Calculated properties

DFT-PBEsol predicts that In4AlN3Sb2 [Cm, No. 8] has a density of states within about 0.4 eV of the Fermi energy of 0.219 states/eV per atom.